amorphous indium-zinc oxide (2:1 In:Zn), In atom (bonded to 6 O; 2.71 Å from the defect) at interstitial H (charge +1; as a hydroxyl; nearest metals In at 2.7 Å, In at 2.8 Å, Zn at 2.8 Å, In at 2.9 Å and In at 3.1 Å) | HSE06 on r2SCAN geometries (remark: such values missed their lab check, which had only other elements; a learned potential made the glass) | ¹¹⁵In nuclear quadrupole coupling constant (C_Q): -273 MHz
NbCl5 adsorbed on bare monoclinic HfO2(-111), coverage 0.76 per nm², intact | r2SCAN+rVV10 (remark: not checked against measurements; at best metastable, as a reacted form is lower in r2SCAN+rVV10) | adsorption energy (negative if bound): -3.42 eV
β-Si3N4(0001) with 6.0 Si-H and 6.0 NH per nm², etch step (*N)2(*NH)SiH + H2O(g) → (*N)2SiH(OH)···*NH2 (H2O adding across the Si-N back bond (to *NH)), 1.50 nm² cell | transition-state theory on HSE06-D3(BJ)//r2SCAN+rVV10 (remark: r2SCAN+rVV10 missed its lab check on barriers) | log10 of the reaction rate per free site in s⁻¹ from the gas phase at 1 Torr and 25 °C: -18.5 | log10 of the reaction rate per free site in s⁻¹ from the gas phase at 1 Torr and 250 °C: -9.9 | log10 of the reaction rate per free site in s⁻¹ from the gas phase at 1 Torr and 600 °C: -5.2 | log₁₀ of the surface reaction rate constant k (s⁻¹) from the adsorbed state at 25 °C: -13.8 | log₁₀ of the surface reaction rate constant k (s⁻¹) from the adsorbed state at 250 °C: -2.9 | log₁₀ of the surface reaction rate constant k (s⁻¹) from the adsorbed state at 600 °C: 2.8
Re interface diffusion at the Mo(110) ∥ β-Si$_{3}$N$_{4}$(0001) CSL interface, 15:2 surface unit cells, twist angle 19.5°, in-plane strain in Si$_{3}$N$_{4}$ of 3.6% and 1.5% | r²SCAN (remark: this method missed its lab check; an idealized interface) | energy of Re in the substitutional position above its ground-state configuration there: 0.00 eV | E(Re_Mo + V_Mo pair) − E(most stable Re state there): 0.96 eV | energy of the Re interstitial/interstitialcy relative to the lowest-energy Re configuration there: 0.96 eV
gaseous SbCl2(SMe), name: dichloro(methanethiolato)antimony | binary-encounter-Bethe (BEB) theory on G0W0 levels//ωB97X-D3(BJ) (remark: not checked against measurements) | total ionization cross section at an incident electron energy of 10 eV: 0.0568 Å² | total ionization cross section at an incident electron energy of 12 eV: 0.917 Å² | total ionization cross section at an incident electron energy of 15 eV: 3.57 Å² | total ionization cross section at an incident electron energy of 20 eV: 8.17 Å² | total ionization cross section at an incident electron energy of 30 eV: 14.1 Å² | total ionization cross section at an incident electron energy of 50 eV: 18.1 Å²
rutile (titania), Re$_{\mathrm{Ti}}$ defect, charge 0, spin 3/2, about D2h symmetry, nucleus: Ti with 6 O at 1.92 to 2.00 Å, 2.99 Å from the atom with the most spin, mean of 2 alike | HSE (remark: hardly checked against measurements for such a metal; the orbital term is left out, and may be large) | ⁴⁷Ti anisotropic hyperfine coupling b (A∥ = a + 2b): 0.09 MHz
an O vacancy near the interface of HfO2 on In-terminated InP(001), 3.3 Å into the amorphous HfO2 from interface 1, the upper cation-terminated (001) face of InP against HfO2, at a site bonded to 4 Hf | HSE (remark: one site in one model) | net spin polarization N↑ − N↓ in charge state 0: 0.00 Bohr magnetons | shortest Hf···Hf separation across the vacancy, charge state 0: 3.13 Å
amorphous In-Ga-Zn oxide (In:Ga:Zn = 10:1:1), In atom (bonded to 5 O and 1 H; to 5 O without the defect; 1.97 Å from the defect) at interstitial H (charge -1; as H on metal; nearest metals In at 1.9 Å, In at 2.0 Å, Zn at 2.5 Å, In at 3.0 Å and In at 3.6 Å) | r²SCAN (remark: such values missed their lab check, which had only other elements; a learned potential made the glass; usually not the lowest form at this charge) | ¹¹⁵In nuclear quadrupole coupling constant (C_Q): 196 MHz | η$_{Q}$: 0.84